- amorphous form of InGaZnO4, Ga atom (neighbours O at 1.78, 1.81 and 1.90 Å; nearest metal Zn at 2.77 Å; 1.73 Å from the defect) with the most spin in its sphere at an O vacancy (charge +1; the missing O was bonded to 2 Ga and 1 Zn; nearest metals Ga at 1.7 Å, Ga at 1.8 Å, Zn at 2.0 Å, In at 3.7 Å and Zn at 3.8 Å): LAK on r2SCAN geometries (remark: a learned potential made the glass; this form is never the stable one in HSE06) s-channel spin population in the atom's projector augmented-wave sphere 0.057 electrons, p-orbital spin population in the atom's PAW sphere 0.077 electrons, d spin density integrated over the atom's PAW sphere 0.008 electrons